First-principles data

At the DD-r²SCANH with spin-orbit coupling level, Ba4VN4 (P-1) shows an offset of the lowest direct gap above the band gap computed with DD-r²SCANH of 0.11 eV.
According to DFT-r2SCAN, KTiIO6 (P312) has a density ρ of 3.77 g/cc, a formation energy ΔEcp relative to the most competing phases of -2 meV/atom and a cohesive energy Ec of 4.31 eV/atom.
At the r²SCAN+rVV10 level, rhombohedral Sc2SbTe (R-3m, rhombohedral) shows a density ρ of 5.59 g/cc, a cohesive energy Ec of 4.68 eV/atom and a density of states at the Fermi level of 0.517 per eV per atom.
At the r²SCAN+rVV10 level, triclinic TaVReS6 (P1, triclinic) shows a density ρ of 6.30 g/cc, a formation energy ΔEcp relative to the most competing phases of -6 meV/atom, a cohesive energy Ec of 5.43 eV/atom and a density of states at the Fermi level of 0.38 per eV per atom.
According to DFT-r2SCAN, the (10-10) facet of rhombohedral Sr2Mg7 (R-3m, rhombohedral) has an E_surf of 0.68 J/m².
According to r²SCAN+rVV10, triclinic Ag3BiTe4 (P-1, triclinic) has a mean atomic volume of 27.4 Å3/atom.
At the r²SCANh level, orthorhombic Bi16Mg7InO48 (Fmmm, orthorhombic) shows a density ρ of 7.98 g/cc and a formation energy ΔEcp relative to the most competing phases of 22 meV/atom.
According to r²SCAN+rVV10, the (001) facet of monoclinic Cu2MgSiTe3Se (Cm, monoclinic) (remark: may be polar) has an E_surf of 1.00 J/m².
At the r²SCAN+rVV10, against HSE06's band edges level, H in an interstitial position (H_i) in tetragonal MgBeTe2 (I-42d, tetragonal) shows an energy separation between the deepest defect level and the nearest band edge of 0.98 eV, a donor level below the CBM of 1.88 eV, an acceptor transition level relative to the valence band maximum of 0.98 eV and a defect formation energy of interstitial hydrogen in the +1 charge state for EF at the top of the valence band of 1.00 eV.
According to HSE06 with spin-orbit coupling where it matters, at 300 K, orthorhombic aluminum antimonate (AlSbO4) (Cmmm, orthorhombic) has an n-type DOS effective mass md* at the HSE06 level of 0.32 mₑ.
At the the study of doping limits (r²SCAN, against HSE06's band edges) level, tetragonal barium cyanamide shows an n-type pinning energy below the CBM of -0.48 eV and a p-type pinning level E_pin − E_VBM of 1.58 eV.
According to DFT-HSE06, Sm3ScO6 (R-3) (remark: 4f levels left out) has a calculated minimum direct energy gap of 5.99 eV.
At the DFT-r2SCAN level, the (0001) surface of BaPdTeO6 (P312) shows a VBM depth below vacuum of 3.62 eV.
According to DFT-HSE06, NaSrZrSbO6 (F-43m) has a calculated minimum direct energy gap of 5.51 eV and a calculated SOC-corrected band gap of 5.47 eV.
According to r²SCANh, β-VTeO4 (P2_1/c, monoclinic) (remark: the magnetic order is undecided) has a largest atom-resolved magnetic moment of 0.70 μB, a magnetization of 0.14 T and an E(lowest non-FM order) − E(FM) of 0.0 meV per magnetic atom.
According to r²SCAN+D4, monoclinic SbS2 (C2/m, monoclinic) has a density ρ of 4.26 g/cc and a formation energy ΔEcp relative to the most competing phases of 9 meV/atom.
At the DFT-PBEsol level, tetragonal ZrNbN (P4/nmm, tetragonal) shows a density ρ of 7.76 g/cc, a formation energy ΔEcp relative to the most competing phases of 48 meV/atom and a density of states at the Fermi level of 0.48 per eV per atom.
According to DFT-r2SCAN, tetragonal AgIn3As2Se2 (P-4m2, tetragonal) (temperature: 300) (remark: without scattering by electrons) has a r2SCAN-BTE phonon thermal conductivity at room temperature, maximised over all directions of 2.59 W/mK, a mean κ_lat at room temperature with no phonon–isotope scattering (r2SCAN phonon BTE) of 2.13 W/mK, an aa component of the lattice thermal conductivity tensor at room temperature (BTE with r2SCAN force constants) of 2.59 W/mK, a component of the lattice thermal conductivity tensor along b at room temperature (DFT-r2SCAN, BTE) of 2.59 W/mK and a lattice thermal conductivity κL in the c direction at room temperature from the phonon BTE with the r2SCAN functional of 1.20 W/mK.
According to DFT-r2SCAN, hexagonal Ni6Si2B (P-62m, hexagonal) has a formation energy of -0.47 eV/atom.
According to DFT-PBEsol, a dilute Ta solute in Hf4ZrN5 (I4/m) has an enthalpy of solution of Ta substituting for Zr of -0.98 eV, a ΔH_sol(Ta on Zr site) at saturation of 0.43 eV and a Ta_Zr defect relaxation volume ΔV_rel of -2.9 Å^3.
At the DFT-r2SCAN level, the (20-1) facet of monoclinic Ag13Ga5 (Pm, monoclinic) shows an E_surf of 0.94 J/m².
At the r²SCAN+rVV10 level, Sn8Te7Se (R3m) shows a density ρ of 6.34 g/cc, a formation energy ΔEcp relative to the most competing phases of 10 meV/atom, a cohesive energy Ec of 3.30 eV/atom and a density of states at the Fermi level of 0.00 per eV per atom.
At the DFT-r2SCAN level, hcp cobalt shows a crystal elongation from the Wulff construction of 1, a Wulff shape flatness of 1.04, a surface area fraction of the dominant form on the equilibrium crystal shape of 40 %, a Wulff-shape surface energy Σγ_hkl A_hkl/ΣA_hkl of 2.412 J/m², a formation energy at a particle size of 5 nm of 0.231 eV/atom and a sphericity of the equilibrium crystal shape of 0.95. Measurements on it find a mean surface energy of 2.1 J/m² (β (HCP)).
At the r²SCAN+rVV10 level, the (110) surface of Ca4Ag3Zn (Pmm2) shows an E_surf of 0.80 J/m².
According to the study of a defect (r²SCAN+rVV10, against HSE06's band edges), Zn in an interstitial position (Zn_i) in chalcopyrite CdSnSb2 has an E_form (mid-gap Fermi level, growth conditions favoring the defect) of 1.52 eV and an energy to form the interstitial from its elemental reservoir at a mid-gap Fermi level of 1.29 eV.
At the DFT-r2SCAN level, marcasite lithium superoxide (Pnnm, orthorhombic) shows a largest atom-resolved magnetic moment of 0.27 μB, a magnetization of 0.00 T and an E(lowest non-FM order) − E(FM) of -19 meV per magnetic atom.
At the r²SCAN+U, scaled to measurement level, orthorhombic Zn2PN3 (Cmc2_1, orthorhombic) shows a r2SCAN+U-derived photon energy of Mn(II) emission of 2.05 eV.
According to DFT-r2SCAN, hexagonal HfMn6GaSn5 (P-6m2, hexagonal) has a B0 of 69 GPa.
According to DFT-HSE06, orthorhombic K2BeSe2 (Ibam, orthorhombic) has a calculated minimum direct energy gap of 3.98 eV.
At the r²SCAN+rVV10 level, MgCdTeS (R3m) shows a mean atomic volume of 28.4 Å3/atom.
At the DFT-r2SCAN level, Fe7Ti3O15 (Cc) shows a density ρ of 5.04 g/cc, a formation energy ΔEcp relative to the most competing phases of 30 meV/atom and a cohesive energy Ec of 5.77 eV/atom.
According to r²SCAN+rVV10, cubic Ba4SiAs4 (P-43n, cubic) has a B0 of 42 GPa.